First-principles data

| crystal | case | theory | remark | result |
|---|---|---|---|---|
| ZnO (P63mc) with Sr on 2.78% of the Zn sites (1.2×10²¹ cm⁻³) | periodic array of neutral dopants, at the undoped r2SCAN lattice, no spin-orbit coupling | TASK on r²SCAN geometries | not checked against measurements | electron–dopant scattering potential (rms matrix element × cell volume) for states 0.60 Å⁻¹ apart and 1.05 eV from the band edge 66 eV Å³ |
| β-Ga2O3 (C2/m) with W on 2.5% of the Ga sites (9.5×10²⁰ cm⁻³) | periodic array of neutral dopants, site beside 6 O, at the undoped r2SCAN lattice, no spin-orbit coupling | LAK on r²SCAN geometries | not checked against measurements; dopant states pin the Fermi level, so the carrier count is an estimate | electron–dopant scattering potential (rms matrix element × cell volume) for states 0.67 Å⁻¹ apart and 1.19 eV from the band edge 26 eV Å³ |
| monoclinic β polymorph of Ga2O3 (C2/m) with Ga-site Ce doping (site fraction 8.33%, dopant density 3.2×10²¹/cm³) | periodic array of neutral dopants, site beside 6 O, at the undoped r2SCAN lattice, no spin-orbit coupling | HSE06 on r²SCAN geometries | not checked against measurements | electron–dopant scattering potential (rms matrix element × cell volume) for states 0.87 Å⁻¹ apart and 1.74 eV from the band edge 33 eV Å³ |
| Nb-doped InGaZnO4 (R3m, 6.25% of Ga sites, 7.7×10²⁰ cm⁻³) | crystal with Ga and Zn in separate layers, periodic array of neutral dopants, at the undoped r2SCAN lattice, site symmetry m, no spin-orbit coupling | DFT (r2SCAN) | not checked against measurements; another form is close in energy, and other methods may prefer it | electron–dopant scattering potential (rms matrix element × cell volume) for states 0.60 Å⁻¹ apart and 1.09 eV from the band edge 42 eV Å³ |
| Br-doped ZnO (P63mc, 2.78% of O sites substituted, 1.2×10²¹ cm⁻³) | periodic array of neutral dopants, at the undoped r2SCAN lattice, no spin-orbit coupling | LAK on r²SCAN geometries | not checked against measurements | electron–dopant scattering potential (rms matrix element × cell volume) for states 0.60 Å⁻¹ apart and 1.05 eV from the band edge 56 eV Å³ |
| SiGe:P (F-43m, N_P = 3.7×10²⁰ cm⁻³, 1.56% of Si sites) | ordered alloy, periodic array of neutral dopants, at the undoped r2SCAN lattice, no spin-orbit coupling | DFT (r2SCAN) | not checked against measurements | electron–dopant scattering potential (rms matrix element × cell volume) for states 0.57 Å⁻¹ apart and 0.04 eV from the band edge 9 eV Å³ |
| diamond-cubic Si (Fd-3m) with 3.12% of its atoms replaced by Ge (1.5×10²¹ cm⁻³) | periodic array of neutral dopants, at the undoped r2SCAN lattice, no spin-orbit coupling | HSE06 on r²SCAN geometries | not checked against measurements | electron–dopant scattering potential (rms matrix element × cell volume) for states 1.15 Å⁻¹ apart and 0.13 eV from the band edge 11 eV Å³ |
| InGaZnO4 (R3m) containing 1.4×10²¹ cm⁻³ of Si_Zn defects (11.1% of Zn sites) | crystal with Ga and Zn in separate layers, periodic array of neutral dopants, at the undoped r2SCAN lattice, no spin-orbit coupling | TASK on r²SCAN geometries | not checked against measurements | electron–dopant scattering potential (rms matrix element × cell volume) for states 0.73 Å⁻¹ apart and 1.51 eV from the band edge 16 eV Å³ |
| GaAs:N (F-43m, N_N = 6.9×10²⁰ cm⁻³, 3.12% of As sites) | periodic array of neutral dopants, at the undoped r2SCAN lattice, no spin-orbit coupling | DFT (r2SCAN) | not checked against measurements | electron–dopant scattering potential (rms matrix element × cell volume) for states 0.96 Å⁻¹ apart and 0.42 eV from the band edge 280 eV Å³ |
| InGaZnO4 (R3m) containing 3.1×10²¹ cm⁻³ of Sn_In defects (25% of In sites) | crystal with Ga and Zn in separate layers, periodic array of neutral dopants, at the undoped r2SCAN lattice, no spin-orbit coupling | TASK on r²SCAN geometries | not checked against measurements | electron–dopant scattering potential (rms matrix element × cell volume) for states 1.12 Å⁻¹ apart and 2.69 eV from the band edge 52 eV Å³ |
| 4H-SiC (P63mc) doped with 7.6×10²⁰ cm⁻³ Sn (1.56% of the Si sublattice) | periodic array of neutral dopants, site beside 4 C (hexagonal), at the undoped r2SCAN lattice, site symmetry 3m, no spin-orbit coupling | DFT (r2SCAN) | not checked against measurements; another form is close in energy, and other methods may prefer it | electron–dopant scattering potential (rms matrix element × cell volume) for states 1.18 Å⁻¹ apart and 0.00 eV from the band edge 10 eV Å³ |
| GaN (P63mc) with Sn on 6.25% of the Ga sites (2.7×10²¹ cm⁻³) | periodic array of neutral dopants, at the undoped r2SCAN lattice, no spin-orbit coupling | LAK on r²SCAN geometries | not checked against measurements | electron–dopant scattering potential (rms matrix element × cell volume) for states 0.61 Å⁻¹ apart and 1.21 eV from the band edge 110 eV Å³ |
| InP (F-43m) with Te on 3.12% of the P sites (6.1×10²⁰ cm⁻³) | periodic array of neutral dopants, at the undoped r2SCAN+rVV10 lattice, no spin-orbit coupling | LAK on r²SCAN geometries | not checked against measurements | electron–dopant scattering potential (rms matrix element × cell volume) for states 0.93 Å⁻¹ apart and 0.90 eV from the band edge 52 eV Å³ |
| SiGe (F-43m) with Bi on 3.12% of the Si sites (7.3×10²⁰ cm⁻³) | ordered alloy, periodic array of neutral dopants, at the undoped r2SCAN lattice, no spin-orbit coupling | DFT (r2SCAN) | not checked against measurements | electron–dopant scattering potential (rms matrix element × cell volume) for states 0.57 Å⁻¹ apart and 0.04 eV from the band edge 47 eV Å³ |
| N-doped 4H-SiC (P6₃mc, 1.3×10²¹ cm⁻³, 2.78% of C sites substituted) | periodic array of neutral dopants, site beside 4 Si (hexagonal), at the undoped r2SCAN lattice, site symmetry 3m, no spin-orbit coupling | LAK on r²SCAN geometries | not checked against measurements; another form is close in energy, and other methods may prefer it | electron–dopant scattering potential (rms matrix element × cell volume) for states 0.79 Å⁻¹ apart and 0.40 eV from the band edge 20 eV Å³ |
| B-doped ZnO (P63mc, 6.25% of Zn sites substituted, 2.6×10²¹ cm⁻³) | periodic array of neutral dopants, at the undoped r2SCAN lattice, no spin-orbit coupling | DFT (r2SCAN) | not checked against measurements | electron–dopant scattering potential (rms matrix element × cell volume) for states 0.60 Å⁻¹ apart and 1.05 eV from the band edge 63 eV Å³ |
| SiGe:C (F-43m, N_C = 2.2×10²⁰ cm⁻³, 0.926% of Ge sites) | ordered alloy, periodic array of neutral dopants, at the undoped r2SCAN lattice, no spin-orbit coupling | LAK on r²SCAN geometries | not checked against measurements | electron–dopant scattering potential (rms matrix element × cell volume) for states 0.38 Å⁻¹ apart and 0.00 eV from the band edge 73 eV Å³ |
| GaAs (F-43m) with N on 6.25% of the As sites (1.4×10²¹ cm⁻³) | periodic array of neutral dopants, at the undoped r2SCAN lattice, no spin-orbit coupling | DFT (r2SCAN) | not checked against measurements | electron–dopant scattering potential (rms matrix element × cell volume) for states 1.11 Å⁻¹ apart and 0.41 eV from the band edge 110 eV Å³ |
| GaAs:Se (F-43m, N_Se = 3.4×10²⁰ cm⁻³, 1.56% of As sites) | periodic array of neutral dopants, at the undoped r2SCAN lattice, no spin-orbit coupling | TASK on r²SCAN geometries | not checked against measurements | electron–dopant scattering potential (rms matrix element × cell volume) for states 0.96 Å⁻¹ apart and 0.43 eV from the band edge 100 eV Å³ |
| InGaZnO4 (R3m) containing 3.1×10²¹ cm⁻³ of B_In defects (25% of In sites) | crystal with Ga and Zn in separate layers, periodic array of neutral dopants, at the undoped r2SCAN lattice, site symmetry m, no spin-orbit coupling | LAK on r²SCAN geometries | not checked against measurements; the host is distorted throughout the cell | electron–dopant scattering potential (rms matrix element × cell volume) for states 1.12 Å⁻¹ apart and 2.69 eV from the band edge 34 eV Å³ |
| SiGe:Sn (F-43m, N_Sn = 3.7×10²⁰ cm⁻³, 1.56% of Ge sites) | ordered alloy, periodic array of neutral dopants, at the undoped r2SCAN lattice, no spin-orbit coupling | TASK on r²SCAN geometries | not checked against measurements | electron–dopant scattering potential (rms matrix element × cell volume) for states 0.57 Å⁻¹ apart and 0.04 eV from the band edge 14 eV Å³ |
| Si (Fd-3m) with Te on 3.12% of the Si sites (1.5×10²¹ cm⁻³) | periodic array of neutral dopants, at the undoped r2SCAN lattice, no spin-orbit coupling | TASK on r²SCAN geometries | not checked against measurements | electron–dopant scattering potential (rms matrix element × cell volume) for states 1.15 Å⁻¹ apart and 0.13 eV from the band edge 88 eV Å³ |
| Ge (Fd-3m) with C on 3.12% of the Ge sites (1.4×10²¹ cm⁻³) | periodic array of neutral dopants, at the undoped r2SCAN lattice, no spin-orbit coupling, conduction band edge taken at L | TASK on r²SCAN geometries | not checked against measurements | electron–dopant scattering potential (rms matrix element × cell volume) for states 1.11 Å⁻¹ apart and 0.03 eV from the band edge 78 eV Å³ |
| ZnO (P63mc) with Si on 2.78% of the Zn sites (1.2×10²¹ cm⁻³) | periodic array of neutral dopants, at the undoped r2SCAN lattice, no spin-orbit coupling | DFT (r2SCAN) | not checked against measurements | electron–dopant scattering potential (rms matrix element × cell volume) for states 0.60 Å⁻¹ apart and 1.05 eV from the band edge 28 eV Å³ |
| P42/mnm SnO2 with [P_Sn] = 1.1×10²¹ cm⁻³ (4.17% of Sn sites) | periodic array of neutral dopants, at the undoped r2SCAN lattice, no spin-orbit coupling | DFT (r2SCAN) | not checked against measurements | electron–dopant scattering potential (rms matrix element × cell volume) for states 0.65 Å⁻¹ apart and 1.50 eV from the band edge 2 eV Å³ |
| bismuth-doped Si3Ge (P-4m2) containing 2.5×10²⁰ cm⁻³ of substitutional Bi_Si (0.694% of that sublattice) | ordered alloy, periodic array of neutral dopants, site beside 2 Si and 2 Ge, at the undoped r2SCAN lattice, site symmetry mm2, no spin-orbit coupling | DFT (r2SCAN) | not checked against measurements; another form is close in energy, and other methods may prefer it | electron–dopant scattering potential (rms matrix element × cell volume) for states 0.38 Å⁻¹ apart and 0.18 eV from the band edge 80 eV Å³ |
| 3C-SiC (space group F-43m) doped with 1.5×10²¹ cm⁻³ As occupying 3.12% of the C sites | periodic array of neutral dopants, at the undoped r2SCAN lattice, no spin-orbit coupling | TASK on r²SCAN geometries | not checked against measurements | electron–dopant scattering potential (rms matrix element × cell volume) for states 1.44 Å⁻¹ apart and 0.00 eV from the band edge 110 eV Å³ |
| SiGe (F-43m) with Sb on 3.7% of the Ge sites (8.7×10²⁰ cm⁻³) | ordered alloy, periodic array of neutral dopants, at the undoped r2SCAN lattice, no spin-orbit coupling | LAK on r²SCAN geometries | not checked against measurements | electron–dopant scattering potential (rms matrix element × cell volume) for states 1.07 Å⁻¹ apart and 0.12 eV from the band edge 21 eV Å³ |
| InGaZnO4 (R3m) with Sn on 11.1% of the In sites (1.4×10²¹ cm⁻³) | crystal with Ga and Zn in separate layers, periodic array of neutral dopants, at the undoped r2SCAN lattice, no spin-orbit coupling | HSE06 on r²SCAN geometries | not checked against measurements | electron–dopant scattering potential (rms matrix element × cell volume) for states 0.73 Å⁻¹ apart and 1.51 eV from the band edge 36 eV Å³ |
| Lu-doped ZnO (P63mc, 2.78% of Zn sites substituted, 1.2×10²¹ cm⁻³) | periodic array of neutral dopants, at the undoped r2SCAN lattice, no spin-orbit coupling | LAK on r²SCAN geometries | not checked against measurements | electron–dopant scattering potential (rms matrix element × cell volume) for states 0.60 Å⁻¹ apart and 1.05 eV from the band edge 22 eV Å³ |
| Si-doped ZnO (P63mc, 6.25% of Zn sites substituted, 2.6×10²¹ cm⁻³) | periodic array of neutral dopants, at the undoped r2SCAN lattice, no spin-orbit coupling | LAK on r²SCAN geometries | not checked against measurements | electron–dopant scattering potential (rms matrix element × cell volume) for states 0.60 Å⁻¹ apart and 1.05 eV from the band edge 57 eV Å³ |
| P-doped 4H-SiC (P6₃mc, 1.3×10²¹ cm⁻³, 2.78% of C sites substituted) | periodic array of neutral dopants, site beside 4 Si (hexagonal), at the undoped r2SCAN lattice, site symmetry 3m, no spin-orbit coupling | HSE06 on r²SCAN geometries | not checked against measurements; another form is close in energy, and other methods may prefer it | electron–dopant scattering potential (rms matrix element × cell volume) for states 0.79 Å⁻¹ apart and 0.40 eV from the band edge 44 eV Å³ |